Q: What does r2SCAN+rVV10 give for SiH(NMe2)3 adsorbed on α-quartz SiO2(0001) with 9.7 geminal silanols per nm² (undissociated, 0.70 molecules/nm²)?
A: The total Bader charge summed over the adsorbate atoms, net of nuclear charge is 0.10 e and the vacuum level shift upon adsorption is -0.51 eV.

Q: What does rev-vdW-DF2 give for CH₂CHCO on the (0001) surface of ruthenium (remark: some starts fell apart, so it may be short-lived)?
A: The q_Bader(ads) is -0.80 e, the work function change upon adsorption at one adsorbate per 1.02 nm² is -0.34 eV and the upper end of the adsorbate's harmonic vibrational spectrum is 3050 cm-1.